[revPBE] Co1 Cu1 Pt2 (Pmmm), (110)-oriented surface, 6.5 Å thick (remark: doubtful): spin polarisation near the Fermi level = -63.63 %
[PBEsol] L10 FePt (P4/mmm), (110)-oriented surface, 5.7 Å thick (remark: doubtful): spin polarisation near the Fermi level = -49.19 %
[PBEsol] L11 NiCu, V_Ni^0, 32-atom supercell (remark: doubtful: the cells may be in different spin or electronic states, so their differences needn't come from the stated change): spin polarisation near the Fermi level = -17.69 %, net spin moment of the cell = 2.557 μB, largest spin moment on one atom = 0.227 μB
[PBEsol] Ag1 Al2 Co1 (P4/mmm), (110)-oriented surface, 8.1 Å thick (remark: doubtful): spin polarisation near the Fermi level = -5.60 %, largest spin moment on one atom = 0.073 μB
[PBEsol] Co2 Fe1 Mn1 (Imm2), (010)-oriented surface, 4.0 Å thick: spin polarisation near the Fermi level = -52.27 %, largest spin moment on one atom = 3.312 μB
[PBE] Au1 Cu1, (110) surface slab, roughly 10 Å in thickness, outermost Au sites occupied by Ti: spin polarisation near the Fermi level = 14.34 %, largest spin moment on one atom = 0.293 μB
[PBEsol] rutile MoO2: spin polarisation near the Fermi level = 31.55 %, largest spin moment on one atom = 1.651 μB
[LDA] full-Heusler TiCo2Sn (remark: doubtful: the average over energy may be far from the value at the Fermi level itself, and can even change the other way): spin polarisation near the Fermi level = 59.83 %
[PBE] Cr1 Ge1 Mo1 Si1 (P21), (001)-oriented surface, 14.5 Å thick: spin polarisation near the Fermi level = 15.11 %, largest spin moment on one atom = 1.907 μB
[PBE] rock-salt MnO, (001)-oriented surface, 13.3 Å thick (remark: not the ground state): spin polarisation near the Fermi level = 38.85 %, largest spin moment on one atom = 4.405 μB
[PBE] Sc1 Ta2 V1 (Pmm2), Nb_Sc, 1 out of 8: spin polarisation near the Fermi level = -0.37 %, largest spin moment on one atom = 1.704 μB
[PBEsol] Ge3 Mn8 Ru4 Si1 (P-43m) (remark: doubtful: the average over energy may be far from the value at the Fermi level itself, and can even change the other way): spin polarisation near the Fermi level = 74.13 %
[LDA] beta-TiCl3 (P63/mcm), Zr_Ti, 16.7% Zr doping (remark: doubtful: the k-mesh, or the interpolation on it, may be too coarse): spin polarisation near the Fermi level = 18.13 %, net spin moment of the cell = 0.619 μB, largest spin moment on one atom = 0.133 μB
[AM05] Fe1 Ni3, (111) surface slab, roughly 8 Å in thickness, outermost Ni sites occupied by Pt (remark: doubtful): spin polarisation near the Fermi level = -49.43 %
[PBEsol] Cl1 Fe1 O3 Sr2 (P4/nmm), (100)-oriented surface, 5.8 Å thick (remark: not the ground state; doubtful): spin polarisation near the Fermi level = -45.28 %
[r²SCAN+D3(BJ)] Mo1 Se1 Te3 V1 (P3m1), P_Te (site 1 of 3), 1 out of 12: spin polarisation near the Fermi level = 21.63 %, net spin moment of the cell = 4.123 μB, largest spin moment on one atom = 1.231 μB